DFT results

B3LYP-D4/C-PCM with 12 explicit outer waters predicts that [Cu(C₆H₅N₃)₂(H₂O)₄]²⁺(aq) (octahedral, doublet, ligand bound by 2 ring N, protonated at ring N ×2; ligand, in any protonation state: benzotriazole) has an average distance between Cu and the coordinating ring N of the ligand of 2.016 Å, a mean Cu–O(water) bond distance of 2.239 Å, a no. of H-bonds donated to outer H₂O of 10 and a number of H-bonds accepted from outer-shell waters of 4.